crystal & case & theory & remark & principal ⁷³Ge hyperfine value (smallest in size) [MHz] & principal ⁷³Ge hyperfine value (middle in size) [MHz] & principal ⁷³Ge hyperfine value (largest in size) [MHz] \\
\hline
zinc-blende SiGe & Sn on the Ge site next to a missing Si atom, an ordered alloy, charge +1, spin 1/2, about Cs symmetry, nucleus: Ge with 3 Si at 2.40 to 2.43 Å, with the most spin & DFT-HSE06 & sensitive to the k-mesh; the isotropic part lacks core polarization & -104 & -104 & -149 \\
hexagonal GeO₂ & missing Ge atom next to a missing O atom, charge +1, spin 1/2, about C1 symmetry, nucleus: Ge with 4 O at 1.70 to 1.92 Å, part of the defect, 4.25 Å from the atom with the most spin & DFT-HSE06 & the isotropic part lacks core polarization & -0.04 & 0.07 & 0.07 \\
corundum (Al₂O₃) & Cl on the O site next to Ge on the Al site, charge -1, spin 1/2, about C1 symmetry, nucleus: Ge with 3 O at 2.01 to 2.10 Å and 1 Cl at 2.65 Å, part of the defect and with the most spin & DFT-HSE06 & the isotropic part lacks core polarization & -62.2 & 67.5 & 67.5 \\
AlN & Ge on the Al site next to the N self-interstitial, charge +1, spin 1/2, about Cs symmetry, nucleus: Ge with 4 N at 1.83 to 1.86 Å, part of the defect, 1.83 Å from the atom with the most spin & DFT-HSE06 & the isotropic part lacks core polarization & 12.5 & 12.5 & 14.0 \\
Ge & substitutional Ga dopant next to a substitutional S dopant, at the measured lattice, charge 0, spin 1/2, about C3v symmetry, nucleus: Ge with 4 Ge at 2.45 to 2.46 Å, 2.45 Å from the atom with the most spin, mean of 6 alike & DFT-HSE06 & the cell is far too small for this state; sensitive to the k-mesh; the isotropic part lacks core polarization & -6.42 & -6.93 & -8.01 \\